Q: What does LDA give for Hg2AsI(11-20) (#160) (6.7 Å thick)?
A: The electron affinity is 4.2 eV.

Task: estimate the r2SCAN+D3(BJ) result for a 2D form of Ga2TeSe (#160) (3 layers thick) (remark: doubtful).
Answer: electron affinity 3.7 eV

Task: estimate the PBEsol result for monoclinic HfO2(010) (10.3 Å thick).
Answer: electron affinity 1.6 eV
When HfO2 (phase not stated) is measured, the electron affinity is 2.5 eV.

Task: estimate the PBE+D3 result for a sheet of SnSSe (Cm) (1 layer) (remark: doubtful).
Answer: electron affinity 5.2 eV

Q: What does PBE+D3 give for α-quartz GeO2(0001) (#154) (9.5 Å thick)?
A: The electron affinity is 5.0 eV.

Q: What does PBEsol give for monoclinic Cu2GeS3(010) (16.7 Å thick)?
A: The electron affinity is 4.7 eV.

Q: What does r2SCAN+D3(BJ) give for the (110) surface of rutile SnO2 (P42/mnm) (10.2 Å film)?
A: The electron affinity is 6.2 eV.
In the lab, SnO2 (P42/mnm) shows an electron affinity of 4.3 eV.

Task: estimate the PBE+D3(BJ) result for SnGeO4(001) (#14) (9.8 Å thick).
Answer: electron affinity 6.6 eV

Task: estimate the r2SCAN result for the (11-20) surface of wurtzite InSb (P63mc) (11.4 Å film).
Answer: electron affinity 3.7 eV
In the lab, InSb (F-43m) shows an electron affinity of 4.59 eV (300 K).

Task: estimate the PBEsol result for MgSiP2(010) (#33) (4.0 Å thick).
Answer: electron affinity 4.3 eV

Q: What does PBE give for Si2GeSn(11-20) (#156) (H-passivated thin film, t = 4.1 Å)?
A: The electron affinity is 3.0 eV.

Q: What does r2SCAN give for Ge2SiC(11-20) (#156) (7.1 Å thick)?
A: The electron affinity is 4.5 eV.

Task: estimate the HSEsol result for a sheet of CrOCl (Pmmn) (3 layers).
Answer: electron affinity 4.3 eV

Q: What does HSE06@PBE give for Pb3SeTe2(10-10) (#164) (11.8 Å thick)?
A: The electron affinity is 4.0 eV.

Q: What does HSE03 give for a film with its surfaces parallel to the (001) planes of CsI (approximately 8 Å thick, with Rb on the outermost Cs sites)?
A: The electron affinity is 1.6 eV.

Task: estimate the PBE+D3(BJ) result for the (11-20) surface of MgZnSe2 (P3m1) (8.3 Å film).
Answer: electron affinity 3.4 eV

Q: What does r2SCAN give for GaCl2(001) (#52) (14.2 Å thick)?
A: The electron affinity is 3.1 eV.

Q: What does vdW-DF2 give for a 2D form of B6C3SeS2 (remark: doubtful)?
A: The electron affinity is 3.4 eV.

Task: estimate the PBE result for a film with its surfaces parallel to the (11-20) planes of NaYF4 (roughly 8 Å in thickness, corresponding to a {110} face of the cubic parent).
Answer: electron affinity 1.1 eV

Task: estimate the PBE result for SrSbBr(100) (#43) (4.9 Å thick) (remark: doubtful: the cells may differ in a second way, such as a distortion that only some of them made, so their differences needn't come from the stated change).
Answer: electron affinity 3.6 eV

Task: estimate the LDA result for a neutral tellurium vacancy in a sheet of Al2TeSe (36-atom simulation cell) (remark: doubtful).
Answer: electron affinity 4.4 eV

Q: What does revTPSS give for the (110) surface of chalcopyrite CdGeAs2 (I-42d) (6.3 Å film)?
A: The electron affinity is 4.6 eV.

Q: What does LDA give for a 2D form of Au2WS4 (#111) (3 layers thick)?
A: The electron affinity is 4.5 eV.

Task: estimate the HSE06 result for ThSiO4(110) (#141) (10.1 Å thick).
Answer: electron affinity 2.3 eV